Simulation summary

formula & space group & system & functional & remark & result \\
\hline
I-terminated Ge(100)-(2×1) (one I per dimer atom) & - & etch step F2(g) → F (on a further I) + F (on a further I), with none of the surface's bonds parted, and I-I formed (the first reaction of F2 near the Ge-Ge dimer bond of (*Ge)2(*GeI)GeI), 1.28 nm² supercell & r2SCAN+rVV10 & - & shift in the cell's outward dipole moment in the adsorbed-product state, referenced to the surface before the step -0.39 e Å \\
β-Si3N4(0001) with F and NH coverages of 6.0 and 6.0 nm⁻² & - & etch step (*N)SiF3 + H(g) → *NH + SiF3(g) (H• breaking the last Si-N back bond, from the N side; once the site has reacted with 2 HF), 1.50 nm² supercell & r2SCAN+rVV10 & - & change in outward dipole moment per cell after the reaction step and removal of any gaseous product, relative to the surface before the step 0.26 e Å \\
atomic H coadsorbed with a pre-existing N(CH3)2 adlayer (3.9 nm⁻²) on Si-terminated TaSi2(10-12) & - & 1.53 nm² surface supercell & rev-vdW-DF2 & the surface itself rearranges & net Bader charge of the adsorbate -0.51 e; ΔΦ_ads -0.05 eV; largest harmonic frequency of the adsorbed species 1293 1/cm \\
reaction N2H4* → 2 NH2* on Mo(110) precovered with 1.1 PhMe per nm² & - & 1.75 nm² surface supercell & rev-vdW-DF2 & - & r‡(N–N), breaking bond 1.76 Å; ν‡ (magnitude of the imaginary frequency, fixed slab) 570 1/cm; net Bader charge of the adsorbate at the transition state -0.22 e; ΔZPE‡ (forward) -0.10 eV \\
perovskite-type SrSnO3 & - & film orientation (001), biaxial strain 0%, space group Pnma (No. 62), pseudocubic frame with a ≤ b & DFT-PBEsol & the same calculation in r2SCAN+rVV10 missed its lab check; r2SCAN+rVV10 missed a lab check of how strain shifts anatase's soft mode & fraction of the a-axis ionic permittivity due to the soft mode 0.22; soft-mode dielectric strength normalised to the sum over all polar phonons (E ∥ c) 0.22 \\
bulk solid phase of CaF2 & Fm-3m & etch reaction CaF2(s) + CO(g) → CaF2(CO)(g) & r2SCAN+rVV10 & - & ΔE_overall per atom removed 4.23 eV \\
SiC & P63mc, no. 186 & Al interstitial at the C-core 90° basal Shockley partial dislocation, 4H polytype, Burgers vector 1/3⟨1-100⟩, line along ⟨11-20⟩, glide plane (0001), core structure: glide set, with the double-period reconstruction, one defect per 12.3 Å of line & HSE06 on r2SCAN geometries & not checked against measurements & thermodynamically stable defect charge state at the core, midgap Fermi level 1 e; thermodynamically stable defect charge state in bulk, midgap Fermi level 3 e; Fermi level above the bulk VBM at which the defect at the core changes between charge states +3 and +1 0.72 eV; Fermi level above the bulk VBM at which the defect at the core changes between charge states +1 and -1 1.75 eV; charge transition level ε(+3/+1) in the bulk, relative to the VBM 2.18 eV \\
wurtzite AlN & - & rhenium dopant on an aluminum site, total magnetic moment 5 μB for q = -1 and 4 μB for q = -2, metastable configuration at q = -2 & HISS & such values missed their lab check & Franck–Condon shift dFC in charge state -1, from the geometry of charge state -2 0.87 eV; S (q = -1, from the q = -2 geometry) 39; effective vibrational quantum ħΩ at charge -1 along the generalized coordinate Q between charge states -1 and -2 18 meV; Franck–Condon shift dFC in charge state -2, from the geometry of charge state -1 0.78 eV; S (q = -2, from the q = -1 geometry) 28; effective vibrational quantum ħΩ at charge -2 along the generalized coordinate Q between charge states -1 and -2 22 meV \\
reaction Co(iPr-dad)2* → Co(CH3CH(CH3)NCHCNCH(CH3)CH3)(iPr-dad)* + H* on Co/Si-terminated CoSi(100) precovered with 10.2 H per nm² & - & 1.56 nm² cell, iPr-dad: 1,4-diisopropyl-1,4-diazabutadiene & harmonic transition-state theory on RPBE//rev-vdW-DF2 & any barrier to entering the layer is left out; may be too fast, as any rise to the separated fragments isn't counted & log10 of the reactive uptake coefficient at 300 °C, excluding site blocking by the layer -30.3 \\
amorphous InGaO_x (In/Ga = 1/5) & - & In atom (bonded to 5 O; 3.42 Å from the defect) at interstitial H (charge -1; as a hydroxyl; nearest metals Ga at 2.2 Å, In at 2.6 Å, Ga at 2.8 Å, Ga at 2.8 Å and Ga at 3.1 Å) & LAK on r2SCAN geometries & such values missed their lab check, which had only other elements; a learned potential made the glass; metals trap two of the electrons, and in HSE06 such forms are almost never as stable as charge +1; includes a lasting rearrangement of the glass & C_Q (e²qQ/h) of ¹¹⁵In -296 MHz \\
vacant oxygen site near the boundary between amorphous SiO2 and the (010) face of β-phase Ga2O3 & - & 3.7 Å into the β-Ga2O3 layer from interface 1, site with 3 gallium neighbours & HISS & one site in one model; shallow levels aren't counted & equilibrium charge state for EF at EV of β-Ga2O3 2 e; equilibrium charge state for EF at EC of β-Ga2O3 0.00 e \\
amorphous phase of In-Ga-Zn-O with 4:1:1 cation stoichiometry & - & Ga atom (bonded to 4 O at 1.82 to 1.89 Å), quenched structure 6, no defects & HSE06 on r2SCAN geometries & such values missed their lab check; a learned potential made the glass & quadrupole interaction constant C_Q of the ⁷¹Ga nucleus -12.3 MHz \\
diamond (C) & - & substitutional molybdenum impurity, charge -1, spin 1/2, about D2d symmetry, nucleus: C with 4 C at 1.52 to 1.54 Å, 5.06 Å from the atom with the most spin, mean of 4 alike & PBEsol on HSE06 geometries & - & A_iso(¹³C) 3.62 MHz; b(¹³C) (where A∥ = a + 2b) 0.15 MHz; Voronoi atomic spin population ρ 0.002 electrons \\
interstitial H in amorphous InGaZnO4 of low density (5.53 g/cm³) & - & 168-atom sample no. 2 & r2SCAN + transition-state theory & a learned potential made the glass; the activation energy is too high, to judge by measurements & log₁₀ Dq (cm² s⁻¹), q = +1, at 100 °C -18.6 \\
bare InAs(110) & - & surface As atom (bonded to 3 In, and to Si of the adsorbate; 0.3 Å below the adsorbate-free surface's top heavy atom) beside the adsorbed product of the step SiMe3(NMe2) → SiMe3* + NMe2*, coverage 0.64 per nm² & r2SCAN ΔSCF on r2SCAN+rVV10 geometries & its lab check passed, but had no case like this; its calibration, in a metal, may not carry over; the product may have lower forms & As 3d5/2 core ionization energy (relative to the vacuum level of the surface with no adsorbate, calibrated using one experimental peak) 45.54 eV \\
hafnon (HfSiO4) & - & phosphorus dopant on a silicon site neighboring an yttrium dopant on a hafnium site, charge 0, atom: Y with 8 O at 2.22 to 2.43 Å, part of the defect & DFT-r2SCAN & - & QTAIM atomic charge of Y in the ground state 2.30 e \\
uncharged aqueous species [Pb(C2H3O2)(OH)(H2O)] & - & roughly seesaw, singlet, ligand bound by 2 carboxyl O; ligand, in any protonation state: acetate & B3LYP-D4/C-PCM with no outer waters & - & length of the O–H bond to the most positive H atom 0.971 Å; zero-point energy correction 222.2 kJ/mol; lead coordination number (CN) 4 \\
SiO2 (001) surface & P42/mnm, no. 136 & rutile-type structure, 16.0 Å slab relaxed in the 1×1 surface cell, cleaved between atomic planes 1.33 Å apart, Si and O outermost on both faces, Si atom 0.35 Å below the outermost atom & DFT-r2SCAN & may depend on the slab's thickness & vertical shift from the bulk lattice site (positive towards the vacuum) -0.22 Å; magnitude of the lateral shift from the unrelaxed bulk position 0.00 Å; q_Bader 3.18 e; shortest silicon-oxygen distance 1.658 Å \\
thermal ALD of Ru on Ru(10-11) using Ru(acac)3 and O3 & - & doses: 10 Pa for 2 s then 100 Pa for 10 s, with 5 s purges, acac: acetylacetonate & a mean-field microkinetic model on rev-vdW-DF2 (worse than guessing on published processes) & this model missed its lab check; the precursor already loosens a ligand as it lands; the model has no sink for the precursor's carbon, so any that stays limits growth; saturation is unsure, as dense layers rebuild the surface; rests on which adsorbates are assumed to crowd each other; the precursor may go on decomposing, so the real window may end far lower; the film may be impure & ALD window lower temperature limit, 50–400 °C scan 175 °C \\
monoclinic HfO2 & P21/c & Nb on Hf's site next to interstitial H, in its lowest form at each charge & DFT-r2SCAN & not checked against measurements & (+/0) defect level above the top of the valence band 2.58 eV; pressure coefficient of the (+1/0) transition level relative to the valence band maximum 0 meV/GPa; d[EC − ε(+1/0)]/dP 6 meV/GPa \\
gaseous InFCl & - & name: chlorofluoroindium & binary-encounter-Bethe (BEB) theory on G0W0 levels//ωB97X-D3(BJ) & this method missed its lab check & maximum total EI cross section 8.68 Å² \\
N on O's site in amorphous Ga-Zn oxide (Ga:Zn = 1:5) & - & at an O site originally bonded to Zn at 1.93 Å, Zn at 1.95 Å, Zn at 1.95 Å, Zn at 2.02 Å & DFT-HSE06 & a learned potential made the glass; not checked against measurements, and a related check on crystals missed; one site in one model & reaction energy Er for occupying the vacant O site from ½N2 (charge state going from +2 to -1, electron chemical potential at the CBM, negative if downhill) -1.95 eV \\
unpassivated (10-10) face of wurtzite ZnO & - & ordered monolayer of the thiol C12H10S (R-SH → RS* + H*, R = biphenyl-4-yl, H* on a surface anion) & r2SCAN+rVV10 on rev-vdW-DF2 geometries & not checked against measurements; a small difference, which magnifies errors & energy change per molecule added on taking the packing density from 2.39 to 2.98 per nm² (negative if energy is released) -2.8 eV; energy change per molecule added on taking the packing density from 2.98 to 3.98 per nm² (negative if energy is released) -2.4 eV \\
Pd2Si & P-62m & Pd vacancy & DFT-r2SCAN & not checked against measurements; the vibrations may not be converged with the k-points; the crystal distorts easily, so it may depend on the cell; may be far off, as the crystal is nearly unstable; an unusually small prefactor, for which the harmonic approximation is untested & effective attempt frequency from the Vineyard formula, within the basal plane 2.6e-05 THz \\
fluorinated monoclinic ZrO2(001), with 7.5 bridging F per nm² & - & etch step *ZrF2 + *O + HF(g) + HF(g) → *ZrF2-F + *O-H + HF(g) (HF splitting its H-F bond over ZrF2 and O, with a second HF as the proton's relay), 1.07 nm² cell & r2SCAN+rVV10 & - & slab HOMO energy vs. vacuum before the reaction step -8.13 eV; lowest unoccupied level of the slab relative to the vacuum level before reaction -3.71 eV; vacuum-referenced energy of the slab's highest occupied state after reaction and desorption of any volatile product -8.20 eV; lowest unoccupied orbital energy ε_LUMO of the slab relative to E_vac (post-step, any volatile product removed) -3.79 eV \\
antiparallel bilayer of GaSe-type InS on SnSe2 with its upper layer shifted 7/12 of the cell's long diagonal from AbC CbbC stacking & - & planes lettered upward from the bottom, anions in caps, common lattice by strain, AbC AccA at slide fraction 1/3 & r2SCAN+rVV10 & not checked against measurements & energy relative to AbC AccA stacking 13.60 meV per unit cell; interlayer gap Δz between the interfacial atomic planes 3.181 Å; ΔV (top vacuum − bottom vacuum) -13.3 mV \\
4H-SiC(11-20)/SiO2 interface structure & - & Si atom (bonded to 3 O at 1.58 to 1.68 Å and 1 Si at 2.33 Å; 1.4 Å from the defect's centre; 1.6 Å into the amorphous SiO2 from the interface) at an O vacancy (charge 0; 2.0 Å into the amorphous SiO2 from the interface) in a stack & r2SCAN ΔSCF on HSE06 geometries & atoms' shifts narrowly missed their lab check; one small model of the interface; the frozen core made Si's shifts 12% too large in test molecules; includes this model's interface dipole & ΔBE(Si 2p) vs. the interior average of defect-free 4H-SiC 1.21 eV \\
an O vacancy with added N near the interface of amorphous HfO2 on amorphous InGa3Zn2O8 & - & 1.4 Å into the amorphous InGa3Zn2O8 from interface 1 & DFT-HSE06 & one site in one model; shallow levels aren't counted; the passivant doesn't stay bonded at the defect; the defect moves or rebonds away from this site; a nearby site is lower; a lower state of another sort isn't counted; includes a wider rearrangement of the stack; a more oxidized form may be more stable; its depth differs with its charge & preferred charge state for a Fermi level at the valence band top of amorphous InGa3Zn2O8 5 e; stable charge state at the CBM of amorphous InGa3Zn2O8 -1 e \\
NH2 on Ir(211) with 1.6 preadsorbed MeCp ligands per nm² & - & 1.82 nm² surface supercell & rev-vdW-DF2 & this method missed its lab check on clean surfaces & formation energy referenced to gas-phase NH3 and H2 -1.12 eV \\
Si2Cl6 on Si-terminated NbSi2(10-12) with 3.9 preadsorbed Si atoms per nm² & - & 1.53 nm² surface supercell & rev-vdW-DF2 & the search may have missed a lower arrangement of the layer & net Bader charge of the adsorbate -0.12 e; ΔΦ_ads 0.11 eV; largest harmonic frequency of the adsorbed species 573 1/cm \\
(Ba, W) co-doped monoclinic ZrO2 (P21/c) with 3.12% Ba and 3.12% W on the cation sites & - & relaxed lattice parameters and positions (zero stress), one Zr30BaWO64 SQS, no configurational averaging & r2SCAN+rVV10 & - & effective coordination number of O 3.3; mean bond length around O 2.136 Å \\
amorphous phase of In-Ga-Zn-O with 2:3:1 cation stoichiometry & - & O atom (bonded to 1 In and 2 Ga at 1.84 to 2.15 Å), quenched structure 5, no defects & DFT-r2SCAN & such values missed their lab check; a learned potential made the glass & C_Q(¹⁷O) 4.90 MHz; EFG asymmetry parameter η 0.33 \\